the elementary step RuCl(CO)<sub>3</sub>* → Ru(CO)<sub>3</sub>* + Cl* at the Al/Ru-terminated (110) surface of RuAl was studied in RPBE//rev-vdW-DF2 (remark: the top lies below the separated reactants or products), where its E<sub>TS</sub> − E<sub>IS</sub>, with the adsorbed reactant as initial state equals 0.02 eV.
Within RPBE//rev-vdW-DF2, the reaction IrO(Cp)* → IrO* + (Cp)* on Ir(100) (remark: an adsorbate's ring lies on the surface, and has nearly left its metal) is found to have an E<sub>TS</sub> − E<sub>IS</sub>, with the adsorbed reactant as initial state of 0.27 eV.
Within RPBE//rev-vdW-DF2, WOCl<sub>4</sub>* → WOCl<sub>3</sub>* + Cl* on tetragonal WSi<sub>2</sub>(112), Si-terminated, 4.8 CH<sub>3</sub> nm⁻² precoverage (periodic surface cell of 1.24 square nanometres) (remark: includes a transfer of charge that depends on the cell, and is probably overstated; the surface itself rearranges; the layer rearranges into a higher form than its reference, and a lower one may exist; DFT didn't follow the whole path) is found to have an E<sub>TS</sub> − E<sub>IS</sub>, with the adsorbed reactant as initial state of 2.84 eV.
hydrogen transfer from cyclo[CH<sub>2</sub>CH<sub>2</sub>CH<sub>2</sub>CH<sub>2</sub>CH<sub>2</sub>CH<sub>2</sub>CHCH]* to the mixed Al–Cu-terminated η2-CuAl(001) surface (axes b < c < a), giving cyclo[CH<sub>2</sub>CH<sub>2</sub>CH<sub>2</sub>CHCH<sub>2</sub>CH<sub>2</sub>CHCH]* + H* was studied in rev-vdW-DF2 (remark: this method missed its lab check), where its E<sub>TS</sub> − E<sub>IS</sub>, with the adsorbed reactant as initial state equals 2.15 eV and its energy of the activated complex relative to the reactant in the gas phase equals 0.77 eV.
the reaction TaF5* → TaF4* + F* on Si-terminated TaSi2(10-12) precovered with 7.9 Cl per nm² (1.53 nm² cell) was studied in optB88-vdW//rev-vdW-DF2 (remark: the same calculation in rev-vdW-DF2 missed its lab check on clean surfaces' barriers; the surface itself rearranges; the layer rearranges into a lower form than its reference; counts from the reactant's rearranged layer; the top may be too high, as its layer is in a higher form than the reactant's; may include a further rebuilding of the surface), where its E<sub>TS</sub> − E<sub>IS</sub>, with the adsorbed reactant as initial state equals 1.74 eV.
Within r²SCAN+rVV10//rev-vdW-DF2, Cl transfer from adsorbed SiHCl<sub>3</sub> to the Ni/Si-terminated NiSi(010) surface (unit cell with b < a < c) to give SiHCl<sub>2</sub>* and Cl* (remark: the same calculation in rev-vdW-DF2 missed its lab check) is found to have an E<sub>TS</sub> − E<sub>IS</sub>, with the adsorbed reactant as initial state of 0.30 eV and an energy of the activated complex relative to the reactant in the gas phase of -0.94 eV.
Within RPBE//rev-vdW-DF2, the reaction Ru(CH3NC(CH3)NCH2)(Me-amd)* → Ru(Me-amd)* + CH3NC(CH3)NCH2* on Ru(10-15) (Me-amd: N,N'-dimethylacetamidinate) is found to have an E<sub>TS</sub> − E<sub>IS</sub>, with the adsorbed reactant as initial state of 0.42 eV.
Within r²SCAN+rVV10//rev-vdW-DF2, the reaction MoOF4* → MoF4* + O* on Mo(110) precovered with 3.6 C2H5 per nm² (1.12 nm² cell) (remark: the same calculation in rev-vdW-DF2 missed its lab check on clean surfaces' barriers; the layer rearranges into a higher form than its reference, and a lower one may exist; it may split as it lands) is found to have an E<sub>TS</sub> − E<sub>IS</sub>, with the adsorbed reactant as initial state of 0.11 eV.
the reaction Ni(CH2CHCH2)(Cp)* → Ni(CH2CHCH)(Cp)* + H* on Ni-terminated δ-Ni2Si(100) (axes b < a < c) precovered with 5.7 CH3 per nm² (periodic surface cell of 1.05 square nanometres) was studied in rev-vdW-DF2 (remark: this method missed its lab check on clean surfaces' barriers; the layer rearranges into a higher form than its reference, and a lower one may exist), where its E<sub>TS</sub> − E<sub>IS</sub>, with the adsorbed reactant as initial state equals 1.03 eV and its energy of the activated complex relative to the reactant in the gas phase equals 0.38 eV.
N<sub>2</sub>H<sub>4</sub>* decomposition to 2 NH<sub>2</sub>* on the acetylacetonate-covered Rh(211) surface (1.7 ligands/nm²) (1.78 nm² cell, acac: acetylacetonate) was studied in rev-vdW-DF2 (remark: this method missed its lab check on clean surfaces' barriers), where its E<sub>TS</sub> − E<sub>IS</sub>, with the adsorbed reactant as initial state equals 0.50 eV and its reverse activation barrier from the separately adsorbed products equals 2.39 eV.
Within optB88-vdW//rev-vdW-DF2, SiH<sub>3</sub>N(CH<sub>3</sub>)<sub>2</sub>* → N(CH<sub>3</sub>)<sub>2</sub>* + SiH<sub>3</sub>* on Si-precovered (14.4 nm⁻²) Ru/Si-terminated CsCl-type RuSi(110) (periodic surface cell of 0.97 square nanometres) (remark: the same calculation in rev-vdW-DF2 missed its lab check on clean surfaces' barriers) is found to have an E<sub>TS</sub> − E<sub>IS</sub>, with the adsorbed reactant as initial state of 0.56 eV and an energy of the activated complex relative to the reactant in the gas phase of -0.18 eV.
the reaction Si3H8* → SiH3SiH2SiH2* + H* on Si-terminated tetragonal MoSi2(112) precovered with 1.8 C6H6 per nm² (1.65 nm² cell) was studied in rev-vdW-DF2 (remark: this method missed its lab check on clean surfaces' barriers), where its E<sub>TS</sub> − E<sub>IS</sub>, with the adsorbed reactant as initial state equals 0.74 eV.
the decomposition of adsorbed SiIN(C(CH<sub>3</sub>)(NCH(CH<sub>3</sub>)<sub>2</sub>))(CH(CH<sub>3</sub>)<sub>2</sub>) to adsorbed SiN(C(CH<sub>3</sub>)(NCH(CH<sub>3</sub>)<sub>2</sub>))(CH(CH<sub>3</sub>)<sub>2</sub>) and an adsorbed iodine atom on the Co/Si-terminated (110) surface of CoSi<sub>2</sub> was studied in optB88-vdW//rev-vdW-DF2 (remark: the same calculation in rev-vdW-DF2 missed its lab check; the barrier may be too low, as DFT didn't follow the whole path), where its E<sub>TS</sub> − E<sub>IS</sub>, with the adsorbed reactant as initial state equals 0.27 eV.
the reaction Sc(N(CH3)2)3* → Sc(N(CH3)2)2* + N(CH3)2* on Al/Sc-terminated Al3Sc(111) precovered with 10.3 Sc per nm² (periodic surface cell of 2.03 square nanometres) was studied in RPBE//rev-vdW-DF2, where its E<sub>TS</sub> − E<sub>IS</sub>, with the adsorbed reactant as initial state equals 0.69 eV, its energy of the activated complex relative to the reactant in the gas phase equals -2.42 eV and its TS energy shift, covered minus clean surface, gas-referenced equals -2.16 eV.
Within RPBE//rev-vdW-DF2, the reaction H2* → 2 H* on Al-terminated Al3Ta(110) precovered with 3.6 N(CH3)2 per nm² (1.4 nm² cell) (remark: the saddle is mainly another motion than the bond's breaking) is found to have an E<sub>TS</sub> − E<sub>IS</sub>, with the adsorbed reactant as initial state of 1.07 eV, a reverse activation barrier from the separately adsorbed products of 1.39 eV and an energy of the activated complex relative to the reactant in the gas phase of 1.07 eV.
the reaction cyclo[CCCHCHCHCH]* → CCHCHCHCHC* on Si/Ti-terminated C54-TiSi2(131) (axes a < b < c) was studied in rev-vdW-DF2 (remark: this method missed its lab check; a much lower path may exist), where its E<sub>TS</sub> − E<sub>IS</sub>, with the adsorbed reactant as initial state equals 1.61 eV.
the reaction Al(dmap)Cl* → AlCl* + dmap* on Al-terminated NiAl(100) (dmap: 1-dimethylamino-2-propoxide) was studied in rev-vdW-DF2 (remark: this method missed its lab check; DFT didn't follow the whole path), where its E<sub>TS</sub> − E<sub>IS</sub>, with the adsorbed reactant as initial state equals 0.74 eV.
Within RPBE//rev-vdW-DF2, the reaction MoP* → Mo* + P* on Mo/N-terminated β-Mo2N(001) is found to have an E<sub>TS</sub> − E<sub>IS</sub>, with the adsorbed reactant as initial state of 0.56 eV.
the formation of SiI<sub>2</sub>* and Br* from adsorbed SiBrI<sub>2</sub> on (010)-oriented ScSi with Sc/Si surface termination (Miller indices for c < a < b) was studied in r²SCAN+rVV10//rev-vdW-DF2 (remark: the same calculation in rev-vdW-DF2 missed its lab check; the saddle is mainly another motion than the bond's breaking; a reactant or product has no intact minimum; further bonds break past the saddle), where its E<sub>TS</sub> − E<sub>IS</sub>, with the adsorbed reactant as initial state equals 0.01 eV.
Within RPBE//rev-vdW-DF2, the reaction C2H2* → 2 CH* on Si-terminated ZrSi2(021) (axes c < a < b) is found to have an E<sub>TS</sub> − E<sub>IS</sub>, with the adsorbed reactant as initial state of 1.31 eV and an energy of the activated complex relative to the reactant in the gas phase of -0.59 eV.
the surface reaction SiHCl<sub>3</sub>_ad → SiCl<sub>3</sub>_ad + H_ad on Si-terminated Mo<sub>3</sub>Si(110) in the presence of 11.8 coadsorbed N per nm² (periodic surface cell of 1.35 square nanometres) was studied in rev-vdW-DF2 (remark: this method missed its lab check on clean surfaces' barriers; the surface itself rearranges; the layer rearranges into a lower form than its reference; the layer has a lower arrangement that the search missed; counts from the reactant's rearranged layer; may include a further rebuilding of the surface), where its E<sub>TS</sub> − E<sub>IS</sub>, with the adsorbed reactant as initial state equals 0.53 eV.
the reaction HfH(cyclo[CCHCHCHCH])Cp(NH)Cl* → Hf(cyclo[CCHCHCHCH])Cp(NH)Cl* + H* on Hf/N-terminated HfN(100) was studied in optB88-vdW//rev-vdW-DF2 (remark: the same calculation in rev-vdW-DF2 missed its lab check; the saddle has no imaginary mode on a rigid slab), where its E<sub>TS</sub> − E<sub>IS</sub>, with the adsorbed reactant as initial state equals 0.96 eV.
the reaction RhCl(CO)<sub>2</sub>* → Rh(CO)<sub>2</sub>* + Cl* on Si-terminated MnP-type RhSi(011) (axes b < a < c) precovered with 20.2 Rh per nm² (periodic surface cell of 1.58 square nanometres) was studied in r²SCAN+rVV10//rev-vdW-DF2 (remark: the same calculation in rev-vdW-DF2 missed its lab check on clean surfaces' barriers; the surface itself rearranges; an adsorbed state may be short-lived; it may split as it lands), where its E<sub>TS</sub> − E<sub>IS</sub>, with the adsorbed reactant as initial state equals 0.01 eV.
the step HCl* → Cl* + H* on the Si-terminated NbSi<sub>2</sub>(10-12) surface with a Cl precoverage of 9.1 nm⁻² (periodic surface cell of 1.53 square nanometres) was studied in RPBE//rev-vdW-DF2 (remark: the surface itself rearranges; the layer rearranges into a lower form than its reference; the layer has a lower arrangement that the search missed; counts from the reactant's rearranged layer; the search may have missed a lower arrangement of the layer; may include a further rebuilding of the surface), where its E<sub>TS</sub> − E<sub>IS</sub>, with the adsorbed reactant as initial state equals 1.44 eV.
the reaction Si3H8* → SiH3SiH2* + SiH3* on Co/Si-terminated CoSi(100) precovered with 1.9 (Cp) per nm² (1.56 nm² cell) was studied in rev-vdW-DF2 (remark: this method missed its lab check on clean surfaces' barriers; an adsorbate has partly split; an adsorbed state may be short-lived; it may split as it lands), where its E<sub>TS</sub> − E<sub>IS</sub>, with the adsorbed reactant as initial state equals 0.41 eV.